DFT results

Q: What does PBEsol ΔSCF on r2SCAN+rVV10 geometries give for a surface Hf atom (bonded to 6 O; 1.2 Å below the surface's top heavy atom; one of 4 alike) of hydroxylated monoclinic HfO2(001), with 7.6 bridging OH per nm² (remark: its lab check passed, but had no case like this; less sure for a transition metal in a compound)?
A: The Hf 4f7/2 CLS relative to the substrate component is 0.02 eV.

Q: What does HSE06 ΔSCF on r2SCAN geometries give for interstitial H in monoclinic ZrO2 [P21/c] (charge +1, atom: Zr with 7 O at 2.04 to 2.25 Å, 2.7 Å from the defect) (remark: such values missed their lab check, which had only other elements)?
A: The Zr 3d core-level binding energy shift from the defect-free crystal is 0.38 eV.

Task: estimate the DFT-HSE06 result for monoclinic (P21/c) HfO2 with V on 6.25% of the cation sites and N on 3.12% of the anion sites (stress-free, one quasi-random Hf30V2O62N2 cell) (remark: not checked against measurements).
Answer: computed band gap (counting any defect levels) 3.99 eV

Task: estimate the rev-vdW-DF2 result for Al(Me-amd)Cl adsorbed on Al/Ni-terminated NiAl(110) (Me-amd: N,N'-dimethylacetamidinate).
Answer: shortest Al–Ni bond length between adsorbate and surface 2.32 Å, minimum Al(ads)-Al(surf) bond distance 2.87 Å, shortest N–Al bond length between adsorbate and surface 2.24 Å, longest intra-adsorbate Al-N bond length 1.99 Å, longest intra-adsorbate C-N bond length 1.47 Å and d_Al–C of the adsorbed species 2.42 Å

Q: What does HSE06 ΔSCF on r2SCAN geometries give for a Fᵢ center in 4H-SiC (4H polytype, charge +1, atom: F with 1 C at 1.50 Å and 1 Si at 1.68 Å, part of the defect) (remark: such values missed their lab check, which had only other elements)?
A: The F 1s XPS chemical shift vs. F on the C site (q = +1) is 0.52 eV.

Q: What does ωB97M-V//ωB97X-D3(BJ) give for the gas-phase reaction between SiH₃CH₃ and atomic Br yielding SiH₂CH₃ and HBr by abstraction?
A: The heat of reaction ΔH at 298 K is 33.0 kJ mol⁻¹, the ΔGr at 1 bar and 100 °C is 19.5 kJ mol⁻¹, the ΔGr at 1 bar and 200 °C is 15.8 kJ mol⁻¹, the ΔGr at 1 bar and 300 °C is 12.1 kJ mol⁻¹ and the ΔGr at 1 bar and 400 °C is 8.4 kJ mol⁻¹.

Q: What does r2SCAN+rVV10 give for the reaction 1/2 S2(g) → S(surface) on S-covered Al(111) at a coverage of 3.6 S atoms/nm², starting from the clean surface (lateral cell area of 0.83 nm²) (remark: this method missed its lab check)?
A: The average reaction energy from zero to this coverage is -2.76 eV and the average ΔE of reaction over the coverage range from 1.2 per nm² to the present coverage is -2.76 eV.

Task: estimate the scalar-relativistic Hartree-Fock result for the isolated neutral Ca–Tc diatomic system (lowest electronic state found, relative to the separated-atom limit) (remark: not checked against measurements).
Answer: pair interaction energy at an interatomic distance of 0.25 Å 9071.0 eV, pair interaction energy at an interatomic distance of 0.3 Å 6033.1 eV, pair interaction energy at an interatomic distance of 0.35 Å 4131.4 eV, pair interaction energy at an interatomic distance of 0.4 Å 2863.9 eV, pair interaction energy at an interatomic distance of 0.45 Å 2056.6 eV and pair interaction energy at an interatomic distance of 0.5 Å 1518.7 eV

Q: What does DFT-r2SCAN give for an O atom (bonded to 1 In and 2 Ga; 2.53 Å from the defect) at an O vacancy holding two H (charge 0; as two H on metals; the missing O was bonded to 3 Ga; nearest metals Ga at 2.0 Å, Ga at 2.0 Å, Ga at 2.5 Å, Ga at 3.2 Å and Ga at 3.6 Å) in indium gallium oxide (amorphous, 1 In per 5 Ga) (remark: not checked against measurements; a learned potential made the glass; with the core hole its sign may differ)?
A: The O 1s binding energy shift without final-state effects, relative to the O average in the defect-free film is -0.18 eV and the defect-induced initial-state shift in the O 1s binding energy of the same atom is -0.16 eV.

Q: What does DFT-r2SCAN give for substitutional Cu on the Al sublattice at the Σ3 (112)/[11̄0] STGB in L1_2 Al₃Sc (Al-site substitution at the site of greatest compression, GB area per solute 1.64 nm²) (remark: not checked against measurements)?
A: The E_seg vs. substitutional solute in bulk Al₃Sc (E_seg < 0: segregation favored) is -0.03 eV.

Q: What does rev-vdW-DF2//r2SCAN+rVV10 give for the reaction OH(surface) + HF(g) → F(surface) + H2O(g) on GaN(0001) (initially 0.75 ML OH + 0.25 ML H₂O filling the Ga top sites) with 2.9 F atoms per nm² in place of OH (lateral cell area of 1.05 nm²) (remark: not checked against measurements; the polar slab has an unscreened field; the starting surface has a lower form)?
A: The average reaction energy from zero to this coverage is -0.29 eV and the average ΔE of reaction over the coverage range from 1.0 per nm² to the present coverage is -0.27 eV.

Task: estimate the r2SCAN-D4//ωB97X-D3(BJ) result for the gas-phase dissociation Zr(SiCl3)Cl3 → Zr(SiCl3)Cl2 + Cl (remark: not checked against measurements).
Answer: bond dissociation energy at 0 K 4.62 eV

Q: What does rev-vdW-DF2 give for CH₂(a) → CH(a) + H(a) on TiN(100)-N/Ti (remark: this method missed its lab check)?
A: The transition-state energy relative to the adsorbed reactant is 1.05 eV.

Task: estimate the a collision-limit estimate on CCSD(T)//PBE0-D3(BJ) result for the gas-phase reaction SnCl3(NCO) → SnCl3 + NCO (remark: not checked against measurements).
Answer: log10(k∞,max/s⁻¹) at 200 °C -20.1, log10(k∞,max/s⁻¹) at 300 °C -13.4 and log10(k∞,max/s⁻¹) at 400 °C -8.7

Q: What does r2SCAN+rVV10 give for a 4-atom Au cluster on Cu(111) (unreacted with the surface) (remark: this method missed its lab check; a larger cell may hold a lower, longer shape)?
A: The energy of the heaped or upright form less the flat-lying form is 0.77 eV.

Q: What does r2SCAN+rVV10//rev-vdW-DF2 give for CCHCCHC adsorbed on Ru(0001) (remark: the same calculation in rev-vdW-DF2 missed its lab check)?
A: The reaction energy of formation from gaseous CH₄ and gaseous H₂ is 5.56 eV.

Task: estimate the DFT-r2SCAN result for an O atom (bonded to 1 Ga and 2 Zn; 2.92 Å from the defect) at an O vacancy holding one H (charge +1; as H on metal; the missing O was bonded to 1 Ga and 3 Zn; nearest metals Zn at 1.8 Å, Zn at 1.9 Å, Zn at 2.3 Å, Ga at 2.8 Å and Zn at 3.3 Å) in amorphous In-Ga-Zn oxide (In:Ga:Zn = 1:3:6) (remark: such values missed their lab check; a learned potential made the glass).
Answer: ¹⁷O quadrupolar coupling constant C_Q 5.08 MHz and quadrupole asymmetry parameter η 0.83

Task: estimate the r2SCAN+rVV10 result for the etch step (*O)3SiF + HCl(g) + NH3(g) → (*O)2SiClF + *OH + NH3(g) (HCl breaking the Si-O back bond, with NH3 as the proton's relay) on SiO₂ (amorphous, OH surface density 4.1/nm²) (Si site with initial bond lengths Si-F 1.58 Å and Si-O 1.60, 1.61, 1.63 Å, breaking the 1.63 Å bond, 1.45 nm² cell) (remark: one patch of a glass that a learned potential made; one site of one small amorphous model; the reference surface relaxed to a lower form; the saddle covers only a later part of the step; the surface is metastable, as it has a lower form).
Answer: Si-Cl distance at the transition state (a bond that the reaction forms) 2.11 Å, N-H distance at the transition state (a bond that the reaction forms) 1.02 Å, O-H distance at the transition state (a bond that the reaction forms) 1.23 Å, scissile Cl–H bond length in the transition structure 3.38 Å, scissile N–H bond length in the transition structure 1.27 Å and scissile Si–O bond length in the transition structure 2.26 Å

Q: What does r2SCAN+rVV10 give for H2O2 adsorbed on amorphous InGaZnO4 with 6.9 OH per nm² (coverage 0.86 per nm², intact) (remark: one small patch, and a learned potential made the glass; the surface is metastable, as it has a lower form)?
A: The shortest bond from adsorbate O to surface Ga is 2.32 Å, the shortest H···O hydrogen-bond distance in O-H···O, adsorbate as donor is 1.52 Å, the maximum adsorption-induced O–H bond length change is 0.058 Å and the largest change in O–O bond distance upon adsorption is 0.005 Å.

Task: estimate the harmonic transition-state theory on optB88-vdW//rev-vdW-DF2 result for the surface reaction AlH(CH₃)₂Cl(ads) + CoCl(ads) → Al(CH₃)₂Cl(ads) + CoHCl(ads) on Al/Co-terminated CoAl(110) (remark: the same calculation in rev-vdW-DF2 missed its lab check on barriers; the program warned about an electronic state; the path may rise further; only an estimate, as no saddle converged).
Answer: log10 of the forward rate constant in site⁻¹ s⁻¹ at 200 °C and unit coverages 3.4, log10 of the forward rate constant in site⁻¹ s⁻¹ at 300 °C and unit coverages 4.8, log10 of the forward rate constant in site⁻¹ s⁻¹ at 400 °C and unit coverages 5.7 and log10 of the backward rate constant in site⁻¹ s⁻¹ at 300 °C and unit coverages 4.6

Q: What does r2SCAN+rVV10 give for the reaction Hf(OtBu)4 → Hf(OtBu)3* + OtBu* (Hf(OtBu)4 = tetrakis(tert-butoxo)hafnium) on amorphous MoO3 with 4.1 OH per nm² (a model of molybdenum's native oxide) (1.46 nm² cell) (remark: this method missed its lab check on barriers; from a constrained structure, not a true saddle; one patch of a glass that a learned potential made)?
A: The activation barrier from the adsorbed state is 0.26 eV and the transition-state level, with the zero of energy at the separated reactants is -1.15 eV.

Task: estimate the DFT (LDA) result for layered hexagonal (held flat) GaN with Lu on 8.33% of the cation sites (clamped to the wurtzite phase's (0001) plane at 0% biaxial strain, one quasi-random Ga44Lu4N48 cell) (remark: not checked against measurements).
Answer: cell length a 3.195 Å and lattice parameter c 5.018 Å

Q: What does DFT-HSE06 give for nitrogen substituting for oxygen in amorphous indium gallium zinc oxide (In:Ga:Zn = 3:2:1) (O site originally coordinated by three In atoms at 2.08, 2.13 and 2.27 Å) (remark: a learned potential made the glass; not checked against measurements, and a related check on crystals missed; a single hole may be bound too weakly; one site in one model)?
A: The effective electron correlation energy (U) is -0.48 eV.

Q: What does RPBE on r2SCAN geometries give for Sn on Ti's site in amorphous TiN (mean over sites) (remark: not checked against measurements; a learned potential made the glass; some hops differ from the host atom's; sites were chosen for an easy hop of the host's atom)?
A: The dopant–vacancy pair binding energy, adjacent Ti vacancy, positive if attractive is 0.33 eV and the vacancy-hop activation energy relative to Ti self-diffusion (migration barrier difference minus binding energy) is -0.96 eV.

Q: What does r2SCAN+rVV10//rev-vdW-DF2 give for the reaction SiN(CH3)2* → N(CH3)2* + Si* on Si-terminated tetragonal WSi2(112) (remark: not checked against measurements)?
A: The ΔE_rxn (species adsorbed separately) is -0.46 eV.

Q: What does r2SCAN+rVV10 give for the band of the scissor of OH2 bonded to Al (the higher in wavenumber of 2 such; one mode per cell) on AlN(0001), with OH on three in four of the top Al atoms and H2O on the rest (1.0 nm² cell) (remark: the slab has an unscreened polarization field; noisy force constants)?
A: The harmonic vibrational wavenumber ν̃ is 1604 1/cm and the harmonic wavenumber after deuteration (H → D) is 1164 1/cm.

Q: What does HISS give for a regular indium–oxygen bond near the interface of amorphous SiO₂ deposited on amorphous InGaZnO₄ (model 2) (0.4 Å into the amorphous SiO2 from interface 1, total charge 0, reaction: In-O + H2O → In-OH + H-O) (remark: one path at one site in one model; the bonds that change differ from those named; an end point may not be fully relaxed; may include a change elsewhere in the stack; the start differs between HSE06 and r2SCAN; not checked against measurements)?
A: The EIS relative to neutral site + H₂O(g) is -0.24 eV.

Q: What does DFT-r2SCAN give for an O atom (bonded to 1 In and 2 Zn; 2.84 Å from the defect) at an O vacancy (charge 0; the missing O was bonded to 4 In; nearest metals In at 1.5 Å, In at 2.1 Å, In at 2.2 Å, In at 2.6 Å and Zn at 3.7 Å) in a-InGaZnO (In:Ga:Zn = 5:1:6) (remark: not checked against measurements; a learned potential made the glass; with the core hole its sign may differ)?
A: The O 1s binding energy shift without final-state effects, relative to the O average in the defect-free film is -0.16 eV and the defect-induced initial-state shift in the O 1s binding energy of the same atom is 0.51 eV.

Task: estimate the r2SCAN+rVV10 result for Co-doped monoclinic ZrO₂ (P21/c) with Co on 6.25% of cation sites and charge-compensating vacancies on 3.12% of O sites (unstressed, disorder represented by a single Zr₃₀Co₂O₆₂ quasirandom cell).
Answer: mass per unit volume 5.711 g/cm³ and effective phonon frequency of the polar modes 347 1/cm

Q: What does ωB97M-V/SMD//B3LYP-D4 with no outer waters give for the aqueous conversion of [InCl5(H2O)]²⁻ (octahedral, singlet) to [InCl5]²⁻ (trigonal bipyramidal, singlet) (water in the balanced reaction taken as liquid) (remark: not checked against measurements)?
A: The Gibbs energy change under standard-state conditions at 25 °C is -6.1 kJ mol⁻¹.

Q: What does LAK on r2SCAN geometries give for an In atom (bonded to 6 O at 2.17 to 2.30 Å) in a-InGaZnO (In:Ga:Zn = 3:1:1) (defect-free quenched configuration #2) (remark: such values missed their lab check, which had only other elements; a learned potential made the glass; the sign means little, as η is near 1)?
A: The indium-115 quadrupolar coupling C_Q is 103 MHz.

Task: estimate the DFT-PBEsol result for HfO₂:Zr (Pca2₁, Zr on 75% of cation sites) (unstressed, disorder represented by a single Zr₂₄Hf₈O₆₄ quasirandom cell) (remark: not checked against measurements).
Answer: mean optical dielectric constant 5.43